Computed values

At the PBEsol level, CdMgSSe (P1) shows a static k value of 10.0.
At the PBEsol level, CaS<sub>3</sub>Sn<sub>2</sub>SrTe (Pm) (remark: doubtful) shows a one-third of the trace of the high-frequency dielectric tensor of 8.948 and a directionally averaged long-wavelength refractive index of 2.991.
At the HSE06 level, As<sub>4</sub>BeCdSi<sub>2</sub> (I-4) (uniaxial strain ε = -0.75% along [001]) shows a calculated E<sub>g</sub>^dir of 1.834 eV, an E<sub>strained</sub> − E<sub>unstrained</sub> of 0.322 meV atom⁻¹ and a longitudinal stress in uniaxial tension (+) or compression (−) of -0.638 GPa.
According to r2SCAN, Cd<sub>2</sub>Se<sub>3</sub>Zn (P3m1) (remark: without LO-TO splitting) has a highest-frequency Γ mode without LO–TO splitting of 231 cm-1.
At the TM level, Ti2TaNb3 (Cmmm) shows a density of states within about 0.2 eV of the Fermi energy of 1.777 states/eV per atom.
According to SevenNet-l3i5 (machine-learned potential), Cu<sub>2</sub>S<sub>2</sub>Se<sub>2</sub>SnZn (C2) (remark: without LO-TO splitting) has a highest-frequency Γ mode without LO–TO splitting of 295 cm-1.
According to SevenNet-0 (machine-learned potential), CNTa<sub>2</sub>Zr<sub>2</sub> (P2/m) (remark: without LO-TO splitting) has a highest-frequency Γ mode without LO–TO splitting of 627 cm-1.
According to PBEsol, ordered Mg<sub>0.5</sub>Zn<sub>0.5</sub>Se (R-3m) (-1.2% isotropic strain within the (10-10) plane) has a V/N of 19.0 Å³/atom.
At the LDA level, Cu<sub>3</sub>Ni (Pm-3m) (remark: without LO-TO splitting) shows a highest-frequency Γ mode without LO–TO splitting of 283 cm-1.
According to r2SCAN-L, Cs2WO2S2 (C2/c) (-0.75% biaxial strain in the (001) plane) has a calculated electronic band gap of 2.88 eV.
At the PET-OMat-S (machine-learned potential) level, Ba<sub>2</sub>Ca<sub>6</sub>La<sub>3</sub>Sr (I4mm) shows a V/N of 45.1 Å³/atom.
At the GW (G0W0 from PBEsol) level, C<sub>2</sub>Cl<sub>4</sub>S<sub>2</sub> (P2<sub>1</sub>/c) shows a calculated electronic band gap of 5.01 eV.
According to HSE06, NbSiC2 (R3m) has a density of states within about 0.2 eV of the Fermi energy of 0.353 states/eV per atom and a Fermi-surface average of v<sub>F</sub> of 3.930 10⁵ m/s.
According to PET-OMAD-S (machine-learned potential), Al<sub>3</sub>As<sub>2</sub>Sb (P3m1) has a bulk modulus B<sub>0</sub> of 61 GPa.
According to r2SCAN, Ca6SeS5 (C2/m) has a harmonic mean of the directional hole effective masses of 0.510 mₑ and a max. Γ phonon freq. (computed cell) of 275.9 cm-1.
According to LDA, BaCdOSe (P6<sub>3</sub>mc) has a wavenumber of the lowest-lying optical phonon at the Brillouin zone centre (negative if imaginary) of 44.52 cm-1, a one-third of the trace of the high-frequency dielectric tensor of 5.773, a directionally averaged long-wavelength refractive index of 2.403 and a n<sub>e</sub> − n<sub>o</sub> of -0.287.
According to PBEsol, Li<sub>4</sub>N<sub>6</sub>PbSnSr<sub>3</sub> (Cm) (constrained to the Li<sub>4</sub>Sr<sub>3</sub>SnGeN<sub>6</sub> lattice) (remark: doubtful) has a one-third of the trace of the high-frequency dielectric tensor of 6.639 and a directionally averaged long-wavelength refractive index of 2.577.
According to r2SCAN+D3(BJ), SrBi2O4 (C2/m) has a calculated electronic band gap of 3.11 eV.
At the optB86b-vdW level, GeP<sub>4</sub>Si<sub>2</sub> (Imma) (remark: doubtful: it includes the strain energy of another functional's geometry) shows an energy of mixing ΔE<sub>mix</sub> (reference states: Ge<sub>3</sub>P<sub>4</sub> and Si<sub>3</sub>P<sub>4</sub>, both in space group Fd-3m) of 23.01 meV atom⁻¹.
According to HSE06, NTi<sub>2</sub>Zn MAX phase (uniaxial strain ε = +2.4% along [1-100]) has a calculated electronic band gap of 0.00 eV.
At the LDA level, F<sub>3</sub>RbTa (Pm-3m) (-2.25% isotropic strain within the (001) plane) shows a density of states within about 0.2 eV of the Fermi energy of 1.016 states/eV per atom and an average in-plane normal stress (+ tensile, − compressive) of -4.400 GPa.
According to rVV10, Hf3ZrS8 (P-3m1) has an E<sub>f</sub> of -1.70 eV per atom.
According to rVV10, HfTiSe2Te2 (P2/m) (+2% uniaxial strain along [010]) has an a of 6.485 Å, a unit-cell parameter b of 3.849 Å, a c-axis length of 6.567 Å, a D<sub>calc</sub> of 6.489 g cm⁻³, an average distance from each atom to its closest neighbor of 2.702 Å and a min. Hf–1NN distance of 2.703 Å.
According to WC, A15 Nb3Pt (Pm-3n) has a density of states within about 0.4 eV of the Fermi energy of 1.109 states/eV per atom.
At the HSE06 level, CdS<sub>4</sub>Se<sub>2</sub>Zn<sub>5</sub> (P3m1) (at a pressure of 1 GPa) shows a calculated E<sub>g</sub>^dir of 2.549 eV.
According to r2SCAN, ordered Mg<sub>0.25</sub>Zn<sub>0.75</sub>Se (Pm) has a harmonic mean of the directional hole effective masses of 0.402 mₑ.
At the N12 level, Hg7Se2Te5 (R3m) shows an E<sub>f</sub> of -0.15 eV per atom.
According to HSE06, AlCuInLiS<sub>4</sub> (I-4) has a D<sub>calc</sub> of 3.442 g cm⁻³, an average distance from each atom to its closest neighbor of 2.320 Å, an a of 5.485 Å, a c-axis length of 10.92 Å and an average distance between S and its 4 nearest neighbours of 2.374 Å.
At the PET-OMAD-S (machine-learned potential) level, Cr6O (P-31m) (remark: without LO-TO splitting) shows a highest-frequency Γ mode without LO–TO splitting of 618 cm-1.
At the HSE06 level, Ir<sub>6</sub>WZr (P-6m2) (constrained to the TaWIr<sub>6</sub> lattice) shows a calculated electronic band gap of 0.00 eV.
According to HSE12s+SOC, Al<sub>6</sub>TaTi<sub>4</sub>W (C2/m) has a V/N of 15.8 Å³/atom.
At the PBEsol level, NaRhS<sub>2</sub> (P-3m1) shows a bulk modulus B<sub>0</sub> of 74 GPa.